* cubic ruthenium aluminide in Pm-3m, cubic, randomly placed Ga atoms on Al sites, 6.1 per 100 lattice sites, or 12% of the Al sites, atoms at rest, averaged over directions: r²SCAN + Kubo-Greenwood on PBEsol geometries electrical resistivity in the T → 0 limit 2.2 μΩ cm, specific residual resistivity of the defects ρ0/c 0.36 μΩ cm per % of sites